| formula | space group | system | theory | remark | result |
|---|---|---|---|---|---|
| Sc3SiSe | - | (100) film, about 15 Å thick (on the ordered crystal's own axes), with Fe for the outermost Sc | DFT (PBEsol) | - | density of states within about 0.2 eV of the Fermi level 0.838 states/eV per atom; spin polarisation near the Fermi level -8.35 %; largest spin moment on one atom 1.528 μB |
| ScGe₃ | Cmcm, orthorhombic | (001) surface plane, thickness t = 3.8 Å | HSE06 hybrid DFT | - | density of states within about 0.2 eV of the Fermi level 0.189 states/eV per atom |
| ZnIrY | Cmcm, orthorhombic | - | DFT-LDA | - | density of states within about 0.2 eV of the Fermi level 0.481 states/eV per atom |
| MoW₂Ta | F-43m, cubic | (110) surface plane, thickness t = 9.0 Å | rev-vdW-DF2 | doubtful | density of states within about 0.2 eV of the Fermi level 0.686 states/eV per atom |
| PtFe₄ | I4/m, tetragonal | - | r²SCAN+rVV10 | - | density of states within about 0.2 eV of the Fermi level 0.508 states/eV per atom; spin polarisation near the Fermi level -53.04 %; largest spin moment on one atom 2.969 μB |
| In₂Pt | I4/mcm, tetragonal | - | r²SCAN+SOC | - | density of states within about 0.2 eV of the Fermi level 0.377 states/eV per atom |
| Tl₂PdNaF₆ | I4/mmm, tetragonal | (100) surface plane, thickness t = 5.9 Å | DFT (PBEsol) | - | density of states within about 0.2 eV of the Fermi level 0.508 states/eV per atom |
| Cu₃Ag₇ | Amm2, orthorhombic | - | r²SCAN+SOC | - | density of states within about 0.2 eV of the Fermi level 0.259 states/eV per atom |
| AuMgBa | P4/nmm, tetragonal | (100) surface plane, thickness t = 13.4 Å | DFT (PBEsol) | doubtful | density of states within about 0.2 eV of the Fermi level 0.805 states/eV per atom |
| In₃Ag₂RhLa₃ | P-62m, hexagonal | - | optPBE-vdW | - | density of states within about 0.2 eV of the Fermi level 0.966 states/eV per atom |
| Zn₂IrGe | P6₃/mmc, hexagonal | (0001) surface plane, thickness t = 8.2 Å | LDA+SOC | - | density of states within about 0.2 eV of the Fermi level 0.246 states/eV per atom |
| Rh₃TaTi₂ | P4/mmm, tetragonal | - | r2SCAN meta-GGA | - | density of states within about 0.2 eV of the Fermi level 0.943 states/eV per atom |